Simulation summary

formula & space group & case & theory & remark & result \\
\hline
a-Si:H supercell of composition H12Si108 (hydrogen atomic fraction 10%) & - & reaction Si-H + HCl → Si-Cl + H2 of one molecule with one Si-H bond, at one 1.5 Å bond picked as typical, with the attacked Si bonded to H at 1.50, Si at 2.33, Si at 2.35 and Si at 2.48 Å, and the leaving H to 1 Si, with the molecule beside it, before it reacts & r2SCAN+rVV10 & a learned potential made the glass & interatomic distance from the attacked Si center to the leaving-group H 1.54 Å; distance between the attacked Si and the Cl of the molecule 3.12 Å; distance between the attacking molecule's chlorine and the transferring hydrogen 1.33 Å; H···H separation (leaving atom to transferred atom) 1.35 Å \\
HfZrO4 & Pc & C on O's site, on the O site with 2 Hf + 2 Zr neighbours at a mean 2.19 Å, net spin 1 μB at charge -1 and 0 μB at charge -2 & DD-r2SCAN & one charge is never the lowest (negative U) & E(-/2-) - E_VBM 3.38 eV; E_CBM - E(-/2-) 2.95 eV \\
GaN (gallium nitride) & - & B(Ga)–Sn(Ga) pair, charge +1 & DFT-r2SCAN & - & Bader partial charge q on one nitrogen atom lying 1.0 Å from the defect center -1.68 e; mean Bader charge per atom for 2 N atoms lying 2.3 Å from the defect center -1.73 e; mean Bader charge per atom for 2 N atoms lying 2.6 Å from the defect center -1.60 e; Bader partial charge q on one gallium atom lying 2.7 Å from the defect center 1.60 e; Bader partial charge q on one nitrogen atom lying 3.0 Å from the defect center -1.74 e; mean Bader charge per atom for 2 Ga atoms lying 3.5 Å from the defect center 1.61 e \\
TiSi2 (titanium silicide) & No. 63 & Sn impurity, rich limits set by the pure elements or spontaneous vacancies, ignoring other compounds & RPBE on r2SCAN geometries & not checked against measurements & activation energy for interstitial diffusion at equilibrium under Ti-rich conditions, referenced to the most stable site 7.01 eV; activation energy for interstitial diffusion at equilibrium under Si-rich conditions, referenced to the most stable site 6.32 eV \\
reaction Hf(N(CH3)2)4(NH3)* → Hf(N(CH3)2)4(NH2)* + H* on Hf/N-terminated HfN(100) & - & - & r2SCAN+rVV10//rev-vdW-DF2 & the same calculation in rev-vdW-DF2 missed its lab check; further bonds break past the saddle & barrier height from the adsorbed reactant to the transition state 1.41 eV \\
clean GaAs(110) surface & - & etch step *GaCl + HCl(g) → *GaCl-Cl + H (on 1 As), where Cl is shared with Ga (HCl splitting its H-Cl bond; once the site has reacted with 1 HCl), 1.35 nm² cell & RPBE//r2SCAN+rVV10 & not checked against measurements; a barrierless path may exist; a higher saddle may lie on the way; a lower path may exist; the molecule first splits at other atoms; the saddle covers only a later part of the step & kinetic barrier from the starting point of the reaction pathway 0.78 eV; transition-state energy relative to the separated reactants 0.17 eV \\
hydroxylated α-cristobalite SiO2(101) (single silanols, 4.9 OH/nm²) & - & reaction O-Al(NMe2)2* + NH3 → O-Al(NH2)(NMe2)* + HNMe2 (co-reactant's ligand exchange; following O-H* + Al(NMe2)3 → O-Al(NMe2)2* + HNMe2; the grafted Al is bonded to one O and one OH of the surface), 1.63 nm² cell & r2SCAN+rVV10 & not checked against measurements & ΔE from infinitely separated reactants to infinitely separated products 0.86 eV; energy of the separated products relative to the separated reactants for the best site identified -0.02 eV; net energy change for adsorption plus surface reaction, starting from separated reactants and excluding product desorption -1.06 eV; desorption energy of the gaseous byproduct 1.93 eV \\
sinoite (N2OSi2) & - & Hf interstitial migration, path: the lowest for long-range travel along one line, charge +2 & DFT-PBEsol & the supercell may bias an open shell's anisotropy; not checked against measurements & lowest eigenvalue of the saddle-point elastic dipole tensor relative to the orientation-averaged ground state (positive for lattice expansion) -2.1 eV; intermediate principal component of the activation elastic dipole, saddle point minus orientation-averaged ground state (positive if it expands the crystal) 4.2 eV; maximum eigenvalue of the elastic dipole difference P_saddle − ⟨P_gs⟩, with ⟨ ⟩ the average over orientations (positive = expansive) 7.4 eV \\
Mo solute at the (11-21)[1-100] STGB in hcp Ru & - & substituting for Ru, 2.39 solute atoms per nm² & r2SCAN + Landauer transport & this method missed its lab check on pure metals' clean boundaries; may not be converged & excess specific resistance relative to the clean boundary 0.045 fΩ m²; Sharvin-corrected specific resistance 0.441 fΩ m²; average probability of electron reflection 40.9 %; Landauer conductance per unit area 0.9272 ×10¹⁵ S/m² \\
amorphous InGaZnO4 generated with a cooling rate of 3 K/ps & - & Ga atom (bonded to 5 O at 1.87 to 2.14 Å), defect-free, quenched sample 6 & r2SCAN with semicore states & such values missed their lab check; a learned potential made the glass & ⁷¹Ga NMR quadrupolar coupling parameter C_Q -19.0 MHz \\
diamond (C) & - & point defect Mo(C), charge +1, spin 1/2, about C2v symmetry, nucleus: C with 4 C at 1.52 to 1.55 Å, 3.97 Å from the atom with the most spin, mean of 4 alike & r2SCAN on HSE06 geometries & in a test radical the isotropic part was over 25% off the all-electron value & isotropic ¹³C hyperfine coupling constant 1.79 MHz; ¹³C anisotropic hyperfine parameter b (A∥ = a + 2b) 0.54 MHz \\
AlN (aluminum nitride) & - & Ca(Al)–Li(Al) pair, charge 0, spin 1/2, about C1 symmetry, nucleus: Al with 4 N at 1.84 to 1.99 Å, 1.99 Å from the atom with the most spin & r2SCAN on HSE06 geometries & the isotropic part lacks core polarization & ²⁷Al Fermi contact coupling A_iso -6.59 MHz; b(²⁷Al) = (A_∥ − A_iso)/2 1.73 MHz \\
the transition state of the gas-phase ligand exchange ZrCl4 + SiF4 → ZrCl3F + SiClF3 & - & singlet path & ωB97X-D3(BJ) & - & length of the developing silicon–chlorine bond 2.31 Å; Mayer bond order (MBO) of the Si–Cl bond being formed 0.66 \\
elementary step *CH3N → *CH3 + *N on the Ni/Si-terminated (010) facet of NiSi in the cell setting with b < a < c & - & - & harmonic transition-state theory on r2SCAN+rVV10//rev-vdW-DF2 & the same calculation in rev-vdW-DF2 missed its lab check on barriers & log10 k_fwd (s⁻¹) at 200 °C -5.3; log10 k_fwd (s⁻¹) at 300 °C -2.1; log10 k_fwd (s⁻¹) at 400 °C 0.2; log10 of the site-normalized backward rate constant in s⁻¹ at unit coverages, 300 °C -7.8 \\
near-interface hydrogen interstitial in SiO2/4H-SiC(1-100) & - & 1.7 Å into the amorphous SiO2 from interface 1, bonded to 1 O at charge +1, bonded to 1 O at charge -1 & DFT-HSE06 & one site in one model; its rebonding leaves an atom further out short of a bond; involves a charge that breaks a bond of the interface's own; the H stays a proton, with its electrons on the stack's own atoms & integrated spin density in charge state -1 0.00 μB; length of the shortest bond formed by the H atom, with O, charge state -1 0.963 Å; q_IAO(H), charge state -1 0.39 e \\
Ar at the Σ7 (321)[-111] symmetric tilt grain boundary in bcc Mo & - & substituting on the most compressed Mo site, one solute atom per 0.93 nm² & DFT-r2SCAN & this method missed its lab check & solute segregation energy, referenced to a substitutional site in bulk Mo (negative values favour segregation) -1.54 eV \\
zinc-blende CSi & - & C(Si)–C(Si) pair, 3C polytype, charge +2, Cs symmetry & HSE06 at r2SCAN's lattice & the structure may be metastable in r2SCAN & smallest bond length r(C–C) in the defect center 1.468 Å; mean distance from C to 3 C neighbours (for the defect's C with the longer distance to its nearest C) 1.519 Å \\
hydroxylated (111)-oriented slab of bixbyite In2O3 with 3.4 bridged OH groups per nm² & - & In atom (in C2H6In; bonded to 2 C, and to 2 O of the surface) of the adsorbed product of the step O-H* + InMe3 → O-InMe2* + CH4, coverage 0.56 per nm² & r2SCAN+rVV10 & the product may have lower forms & shortest In–C bond length 2.14 Å; longest In–C bond length 2.17 Å; minimum In–O bond distance to the substrate 2.15 Å; distance from In to the farthest surface O atom bonded to it 2.20 Å; vertical distance above the highest heavy atom of the adsorbate-free surface 1.6 Å \\
MgO (magnesium oxide) & - & point defect Be(i), in the lowest form on its migration path & DFT-PBEsol & not checked against measurements & relaxation volume of the defect with charge +2, electron chemical potential at the VBM 12.0 Å³; relaxation volume in charge state +2 with the Fermi level at the conduction band minimum 31.6 Å³ \\
amorphous hydrogenated carbon (a-C:H) containing 36 at.% hydrogen (C96H54 model) & - & reaction C-C + HBr → C-Br + H-C of one molecule with one C-C bond, at one 1.58 Å bond picked for a low transition state, with the attacked C bonded to 4 C, and the leaving C to 1 H and 2 C at angles of 110° and 125° to the bond & PBE0-D3(BJ) on r2SCAN+rVV10 geometries & the glass is a bond-switching model; the molecule is no longer intact at the start & computed E_g (supercell, Γ, pre-reaction complex) 2.34 eV \\
bare rutile TiO2(110) & - & ordered monolayer of the phosphonic acid C7H9O3P (R-PO(OH)2 → RPO3H* + H*, R = benzyl, H* on a surface anion), 5.23 molecules per nm², 2 per cell & r2SCAN+rVV10 on rev-vdW-DF2 geometries & not checked against measurements; sensitive to the slab's thickness; not every molecule is bonded to the surface; protons moved, so the layer isn't quite the equation's product & energy change per molecule on reaction of the gas with the uncoated surface (negative if energy is released) -2.27 eV \\
alpha-Al2O3 & - & Mg(Al)–N(O) pair, charge -1, spin 1/2, about C1 symmetry, nucleus: Al with 5 O at 1.88 to 1.97 Å and 1 N at 1.96 Å, 1.96 Å from the atom with the most spin & DD-PBE0 on HSE06 geometries & the isotropic part lacks core polarization & ²⁷Al Fermi contact coupling A_iso -14.9 MHz; b(²⁷Al) = (A_∥ − A_iso)/2 1.58 MHz \\
hydroxylated monoclinic ZrO2(-111), with 4.5 bridging OH per nm² & - & O atom (bonded to C; accepting an H bond from O; one of 5 alike) of intact adsorbed dicobalt hexacarbonyl tert-butylacetylene, coverage 0.75 per nm² & r2SCAN ΔSCF on r2SCAN+rVV10 geometries & not checked against measurements; at best metastable, as a reacted form is lower & initial-state part of the O 1s shift (relative to O bonded to C in gaseous CCTBA) 0.26 eV \\
indium zinc oxide (amorphous, 1 In per 2 Zn) & - & O atom (bonded to 1 In and 3 Zn at 1.93 to 2.11 Å), defect-free, quenched sample 4 & LAK on r2SCAN geometries & such values missed their lab check; a learned potential made the glass & oxygen-17 quadrupolar coupling C_Q 2.67 MHz \\
S substituting for Cu at the Σ5 (310)[001] symmetric tilt grain boundary in θ-CuAl2 & - & 1.1 solute atoms per nm² & DFT-r2SCAN & not checked against measurements; may include another fault beside the boundary & segregation energy relative to the equivalent site in bulk CuAl2 (negative if bound), most stable site -0.69 eV \\
YSi (yttrium silicide) & No. 63 & off-center Cl on the Y site & RPBE & not checked against measurements & ΔE_f relative to the most stable Cl site (Y-rich limit set by E_f = 0 for a native defect) 5.25 eV; ΔE_f relative to the most stable Cl site (midpoint chemical potentials) 2.03 eV \\
gallium zinc oxide (amorphous, 1 Ga per 5 Zn) & - & O atom (bonded to 1 Ga and 3 Zn; to 1 Ga and 2 Zn without the defect; 3.11 Å from the defect) at interstitial H (charge -1; as a hydroxyl; nearest metals Zn at 2.3 Å, Zn at 2.4 Å, Zn at 2.6 Å, Ga at 2.6 Å and Zn at 2.6 Å) & LAK on r2SCAN geometries & such values missed their lab check; a learned potential made the glass; metals trap two of the electrons, and in HSE06 such forms are almost never as stable as charge +1; includes a lasting rearrangement of the glass & oxygen-17 quadrupolar coupling C_Q -1.94 MHz \\
the transition state of the gas-phase oxidative addition Rh(hfac)(CO)2 + CH3CH2I → Rh(C2H5)(hfac)I(CO)2 & - & singlet path; hfac: hexafluoroacetylacetonate & ωB97X-D3(BJ) & - & absolute value of the imaginary frequency 350 cm^-1; net charge of the first reactant fragment from Hirshfeld population analysis -0.12 e \\
SiFI3 on the Co/Si-terminated (110) surface of CoSi2 & - & - & detailed balance with unit sticking on rev-vdW-DF2 & this method missed its lab check on binding energies & log10(k_des/s⁻¹) at 200 °C 6.9; log10(k_des/s⁻¹) at 300 °C 8.6; log10(k_des/s⁻¹) at 400 °C 9.8 \\
an SnS-type monolayer of Ge2SSe (Ge and S above, Ge and Se below) & - & relaxed from a polar start & r2SCAN+rVV10 & not checked against measurements; another form is lower than the polar one & VBM w.r.t. upper vacuum, at 0.76 ΓX from Γ -5.226 eV; CBM at 0.80 of Γ→Y vs. vacuum (top surface) -3.396 eV \\
clean monoclinic HfO2(001) surface & - & C atom (bonded to 3 H and Si; one of 2 alike) of intact adsorbed SiMe2(NMe2)2, coverage 0.95 per nm² & PBEsol ΔSCF on r2SCAN+rVV10 geometries & not checked against measurements; the surface is metastable, as it has a lower form; a bond of the surface opens & C 1s binding energy shift relative to C bonded to 3 H and one Si in gas-phase SiMe2(NMe2)2 0.39 eV \\
rutile GeO2 & No. 136 & point defect Au(Ge), in its lowest form at each charge & DFT-r2SCAN & the supercell may bias an open shell's anisotropy; not checked against measurements & lowest principal value of the defect elastic dipole, q = -1, Fermi energy at the valence-band maximum (expansion positive) 13.0 eV; elastic dipole P_mid (intermediate eigenvalue, positive for outward expansion of the crystal), charge -1, E_F = VBM 21.4 eV; maximum eigenvalue of the elastic dipole tensor P_ij for q = -1 and E_F = E_VBM (positive = expansive) 25.6 eV \\